First-principles data

PBE+U gives Na2CoGaF7 (Imma) a largest spin moment on one atom of 2.800 μB.
r2SCAN predicts that Al2 La1 O6 Ti1 (Imm2, orthorhombic) has a largest spin moment on one atom of 0.907 μB.
PBEsol gives Cd1 Mn1 Te2 (R3m, rhombohedral) (at 1.5 GPa) a largest spin moment on one atom of 4.234 μB and an enthalpy relative to the P3m1 structure of -3.09 meV/atom.
r2SCAN gives F4 O1 Rb2 V1 (Cmcm, orthorhombic) a largest spin moment on one atom of 1.030 μB.
PBE+U gives Eu3 Ir4 Sn4 (I-43m, cubic) a largest spin moment on one atom of 6.740 μB.
PBE+U predicts that Al7 Ga3 Gd2 (P6_322, hexagonal) has a largest spin moment on one atom of 6.960 μB.
HSEsol gives Nd2 O6 Ti1 Zn1 (P4/mmm, tetragonal) a largest spin moment on one atom of 2.872 μB.
PBE predicts that Cu1 Ga2 O4 (Fd-3m, cubic) (remark: not the ground state) has a largest spin moment on one atom of 0.569 μB.